Simulation summary

Within RPBE//rev-vdW-DF2, NH₃* on Ru(0001) with C5H5 preadsorbed at 1.3 nm⁻² (in-plane cell area 1.59 nm²) (remark: the same calculation in rev-vdW-DF2 missed its lab check on clean surfaces; the clean surface's cell may differ in width) is found to have a change in E_ads with respect to the pristine surface (positive = less strongly bound) of 0.18 eV.
Within RPBE//rev-vdW-DF2, H2 adsorbed on Mo(321) precovered with 10.8 O per nm² (1.11 nm² cell) (remark: the same calculation in rev-vdW-DF2 missed its lab check on clean surfaces; it may split as it lands; it binds differently on the clean surface) is found to have a change in E_ads with respect to the pristine surface (positive = less strongly bound) of 0.04 eV.
Rh(CH3C(O)CHC(CH2)O)(C2H4)2 adsorbed on Rh(111) precovered with 23.5 B per nm² (in-plane cell area 1.57 nm²) was studied in r²SCAN+rVV10//rev-vdW-DF2 (remark: the same calculation in rev-vdW-DF2 missed its lab check on clean surfaces; the surface itself rearranges; the layer rearranges into a lower form than its reference; the search may have missed a lower arrangement of the layer; the slab's lower magnetic state isn't used; it binds differently on the clean surface), where its change in E_ads with respect to the pristine surface (positive = less strongly bound) equals -0.83 eV.
Ni(CO)₄(ads) on (Al,Ni)-terminated NiAl(110) with CH₃(ads) already present at 3.2 nm⁻² (in-plane cell area 0.94 nm²) was studied in optB88-vdW//rev-vdW-DF2 (remark: the same calculation in rev-vdW-DF2 missed its lab check on clean surfaces; it may split as it lands; it binds differently on the clean surface), where its change in E_ads with respect to the pristine surface (positive = less strongly bound) equals -1.22 eV.
Within RPBE//rev-vdW-DF2, Al(CH3)3 adsorbed on Al-terminated θ-CuAl2(001) precovered with 5.5 Cl per nm² (1.46 nm² cell) (remark: the same calculation in rev-vdW-DF2 missed its lab check on clean surfaces; the surface itself rearranges; the layer rearranges into a higher form than its reference, and a lower one may exist; it binds differently on the clean surface) is found to have a change in E_ads with respect to the pristine surface (positive = less strongly bound) of 0.27 eV.
SiH2Cl adsorbed on Ni/Si-terminated NiSi(111) precovered with 1.9 (Cp) per nm² (1.54 nm² cell) was studied in RPBE//rev-vdW-DF2 (remark: the same calculation in rev-vdW-DF2 missed its lab check on clean surfaces; the clean surface's cell may differ in width), where its change in E_ads with respect to the pristine surface (positive = less strongly bound) equals -0.08 eV.
Within RPBE//rev-vdW-DF2, IrF₆ adsorbed on Ir(111) with an Si precoverage of 7.8 nm⁻² (in-plane cell area 1.03 nm²) (remark: the same calculation in rev-vdW-DF2 missed its lab check on clean surfaces; the surface itself rearranges; an adsorbed state may be short-lived; it may split as it lands; it binds differently on the clean surface) is found to have a change in E_ads with respect to the pristine surface (positive = less strongly bound) of -2.29 eV.